amorphous In-Ga-Zn-O (In:Ga:Zn = 1:3:2), O atom (bonded to 2 Ga and 1 Zn; 2.58 Å from the defect) at an O vacancy (charge 0; the missing O was bonded to 2 Ga and 1 Zn; nearest metals Ga at 1.5 Å, Ga at 1.8 Å, Zn at 2.7 Å, Ga at 3.4 Å and Zn at 3.5 Å) by LAK on r²SCAN geometries (remark: such values missed their lab check; a learned potential made the glass) -> quadrupole coupling C_Q of ¹⁷O 4.46 MHz
alpha-quartz silica (P3_221), vacancy on the oxygen sublattice, charge +1, spin 1/2, about C1 symmetry, nucleus: Si with 3 O at 1.62 Å, with the most spin by PBEsol on HSE06 geometries (remark: this charge is never the stable one; the isotropic part lacks core polarization) -> isotropic ²⁹Si hyperfine coupling a -1141 MHz, axial ²⁹Si hyperfine coupling b (A∥ = a + 2b) -53.9 MHz
the reaction Mo(H2O)(NH2)* → Mo(NH2)* + H2O* on Mo/N-terminated β-Mo2N(001) by RPBE//rev-vdW-DF2 (remark: the saddle is mainly another motion than the bond's breaking) -> activation barrier from the adsorbed reactant 0.77 eV
an interstitial O2 molecule in amorphous InGaZnO4 of low density (5.24 g/cm³), at a site beside a void where it rests at charge 0 as a triplet O2 molecule, with O bonded to no metal, and O bonded to no metal by HSE06 (relaxed in HSE06) (remark: a learned potential made the glass; not checked against measurements, and a related check on crystals missed; one site in one model; includes a lasting rearrangement of the glass) -> transition level below conduction band (0/-2) 0.71 eV
monoclinic HfO2 (P21/c), C on O's site next to Sn on Hf's site, charge +2, at a 3-fold site of O, C1 symmetry, local vibrational mode: the 3rd highest of 3 by RPBE at r²SCAN's lattice (remark: its lab check passed, but had no case like this) -> harmonic wavenumber 857 cm-1
polar orthorhombic Hf0.5Zr0.5O2 (space group 29) with cation-site La at 6.25% and compensating O vacancies on 1.56% of the O sublattice, (111) layer under equibiaxial strain of +2%, one Hf15Zr15La2O63 special quasi-random cell, domain-wall-free switching with interchange of spacer and polar sublayers by DFT (PBEsol) (remark: not checked against measurements) -> switching barrier 25.1 meV per formula unit, energy of the reversed state relative to the start, with the dopants left in place 11.6 meV per formula unit, spontaneous polarization (half the charge switched along c) 39.0 μC/cm²
reaction Mo(N(CH3)2)4* → Mo(N(CH3)2)3* + N(CH3)2* on Mo(110) precovered with 24.0 B per nm², supercell area of 1.75 nm² by harmonic transition-state theory on r²SCAN+rVV10//rev-vdW-DF2 (remark: the same calculation in rev-vdW-DF2 missed its lab check on clean surfaces' barriers; the saddle has no imaginary mode on a rigid slab; the surface itself rearranges; the search may have missed a lower arrangement of the layer; may be too fast, as any rise to the separated fragments isn't counted) -> log10 of the forward rate constant in s⁻¹ (200 °C) 13.0, log10 of the forward rate constant in s⁻¹ (300 °C) 13.1, log10 of the forward rate constant in s⁻¹ (400 °C) 13.1, log10 of the reaction probability per collision from the gas (300 °C) 0.0
single sulfur solute atom on a substitutional site 2.3 Å below the (111) surface of platinum, sulfur relaxes away from the ideal site by RPBE on rescaled rev-vdW-DF2 geometries (remark: the same calculation in rev-vdW-DF2 missed its lab check on pure metals) -> substitution energy (S taken from gaseous H2S minus H2, Pt returned to solid Pt) 0.94 eV, segregation energy (from the like site 4.6 Å deep, negative if this site is favored) -0.34 eV
Ca–Hg pair (neutral atoms, isolated), lowest state found, impact parameter b = 0, vs. Ecm by scalar-relativistic PBE0 (remark: not checked against measurements) -> distance of closest approach (at 1 eV) 2.527 Å, distance of closest approach (at 3 eV) 2.191 Å, distance of closest approach (at 10 eV) 1.784 Å, distance of closest approach (at 30 eV) 1.449 Å, distance of closest approach (at 100 eV) 1.129 Å, distance of closest approach (at 300 eV) 0.874 Å
clean NiAl(110), reaction HfCl4 → HfCl3* + Cl* at a full inhibitor layer of aniline (bound by aniline → C6H6N* + ½ H2; 4.3 per nm²), less one molecule per cell,, surface cell area 0.92 nm² by rev-vdW-DF2//r²SCAN+rVV10 (remark: not checked against measurements) -> reaction energy (from the separated reactants to the adsorbed products) -0.41 eV
interstitial F in the stack Ru(0001)/amorphous SiO2/Ru(0001), with 1.1 additional O/nm², 8.2 Å off the electrode's outermost plane at interface 1, located in a-SiO2, 10.5×10¹³ per cm² by HSE06 hybrid DFT (remark: one site in one model; includes another atom's leaving its site; run without spin) -> charge state at the electrode's Fermi level -1 e, number of Bader electrons that the electrode gains from the defect -0.50, length of the F atom's shortest bond, to Si 1.57 Å, Bader charge of the F atom -0.87 e
4H-silicon carbide, interstitial carbon, net spin moment: 0 μB for charge +2, 1 μB for charge +1 by r2SCAN meta-GGA (remark: such barriers missed their lab check, and real ones can be far lower) -> Marcus capture barrier (electron capture at charge +2) 1.19 eV, classical capture barrier from the configuration-coordinate curves (hole capture at charge +1) 0.02 eV, Marcus capture barrier (hole capture at charge +1) 0.02 eV
CHCH2CH2C* → CCH2CH2C* + H* on Ru(0001) by harmonic transition-state theory on rev-vdW-DF2 (remark: this method missed its lab check on barriers) -> log10 of the forward rate constant in s⁻¹ (200 °C) 12.6, log10 of the forward rate constant in s⁻¹ (300 °C) 12.7, log10 of the forward rate constant in s⁻¹ (400 °C) 12.8, log10 of the backward rate constant in s⁻¹ (300 °C, per site at unit coverages) 8.2
gaseous Cr(CO)6⁻, doublet, anion of: hexacarbonylchromium by ωB97X-D3(BJ) -> zero-point energy 1.315 eV
the gas-phase reaction Os(CO)5 → Os(CO)4 + CO by CCSD(T)//PBE0-D3(BJ) -> bond dissociation enthalpy at 298 K 158.4 kJ/mol
bare Si(100) in the p(2×2) buckled-dimer reconstruction, O atom (in C5O5W; bonded to C; O-C 1.14 Å) of reacted W(CO)6 (split into C5O5W (on Si) and CO (on Si)), adsorbate coverage of 0.85 per nm² by r²SCAN ΔSCF on r²SCAN+rVV10 geometries (remark: its lab check passed, but had no case like this; other products may be lower; less sure, as electrons probably drifted into a level that the hole pulls down) -> core-level O 1s binding energy (from the vacuum level of the adsorbate-free surface, calibrated to one measured line) 538.61 eV